Task: estimate the rev-vdW-DF2 result for SiH2I adsorbate on Mo3Si(110), Si-terminated (remark: some starts fell apart, so it may be short-lived).
Answer: nearest surface Mo distance from adsorbate Si 2.52 Å, nearest surface Mo distance from adsorbate I 2.94 Å, maximum Si-H bond length within the adsorbate 1.51 Å and internal Si-I bond length of the adsorbate 2.68 Å

Q: What does rev-vdW-DF2 give for SiH/Mo(111)?
A: The nearest surface Mo distance from adsorbate Si is 2.51 Å, the nearest surface Mo distance from adsorbate H is 1.91 Å and the internal Si-H bond length of the adsorbate is 1.69 Å.

Task: estimate the rev-vdW-DF2 result for SiH2Br adsorbed on Si-terminated hexagonal MoSi2(10-11) (remark: some starts fell apart, so it may be short-lived).
Answer: nearest surface Mo distance from adsorbate Si 2.54 Å, shortest bond between an Si atom of the adsorbate and an Si atom of the surface 2.83 Å, maximum Si-H bond length within the adsorbate 1.53 Å and internal Si-Br bond length of the adsorbate 2.40 Å

Q: What does rev-vdW-DF2 give for SiH adsorbed on Si-terminated Mo5Si3(110)?
A: The nearest surface Mo distance from adsorbate Si is 2.44 Å, the shortest bond between an Si atom of the adsorbate and an Si atom of the surface is 2.52 Å and the internal Si-H bond length of the adsorbate is 1.50 Å.